Calculated properties

Li5 O5 Ta1 (space group C2/m, monoclinic)
functional: HSE
calculated least direct gap: 5.52 eV